Calculated properties

Mo$_{2}$ThB$_{6}$ in Immm by DFT (r2SCAN) => density 8.49 g/cm³, energy above competing phases 38 meV/atom, cohesive energy 6.57 eV/atom, states at Fermi level 0.15 per eV per atom
B$_{2}$S$_{3}$ (boron trisulfide) in Cm by DFT (r2SCAN) => net magnetic moment 0.00 μB per atom
Hf$_{2}$PtSe$_{4}$S$_{2}$ in C2/m by r²SCAN+D4 => density 7.18 g/cm³, energy above competing phases 106 meV/atom
Rb2PtCl4F2 in I4/mmm by an independent-particle absorption spectrum (r²SCAN+rVV10, shifted to HSE06's gap) => birefringence at 589 nm 0.224, refractive index at 589 nm 1.85, calculated height of the onset of absorption above the band gap 0.81 eV
ReTa$_{3}$Cs$_{2}$O$_{12}$ in R3m by at 0 K, r²SCAN => largest clamped Pockels coefficient r 39.93 pm/V, clamped n³r in the best direction 425.9 pm/V, largest clamped n³r over the permittivity along the field 8.20 pm/V
OsTa$_{2}$ in I4/mmm by DFT (r2SCAN) => volume 16.6 Å³ per atom
Ca2MgWO6 in R3 by DFT (PBEsol) => formation energy -2.82 eV per atom
YHO (yttrium hydride oxide) in P$\bar{4}$3m by DFT (r2SCAN) => formation energy -2.46 eV per atom
AgLuTe$_{2}$ in Cc by r²SCAN+rVV10 => net magnetic moment 0.00 μB per atom
RuTh$_{2}$N$_{2}$ in I4/mmm by DFT (PBEsol) => density 12.18 g/cm³, states at Fermi level 0.28 per eV per atom
VCaO$_{2}$F$_{3}$ in Cc by DFT (r2SCAN) => net magnetic moment 0.00 μB per atom
ZnBeSe$_{4}$C$_{4}$N$_{4}$ in P2$_{1}$ by DFT (r2SCAN) => static dielectric constant 4.0